When HgCs₃AsS in P6₃mc, #186 is calculated with r2SCAN+rVV10, the magnetic moment is 0.0 μB per atom.
We ran r2SCAN on CsUO3Cl in P21/m and found that its magnetic moment is 0.0 μB per atom.